Simulation summary

Q: What does r2SCAN+rVV10 give for a surface Hf atom (bonded to 5 O and F, and to F of the adsorbate; 3.3 Å below the adsorbate-free surface's top heavy atom) beside intact adsorbed SiF4 on amorphous HfO2 with 6.7 F per nm² (coverage 0.84 per nm²) (remark: one small patch, and a learned potential made the glass; the surface is metastable, as it has a lower form; a bond of the surface opens)?
A: The shortest Hf-O bond distance is 1.97 Å, the largest bond length d(Hf–O) is 2.38 Å, the Hf–F bond length is 2.16 Å and the hafnium–fluorine bond distance to the adsorbate is 2.15 Å.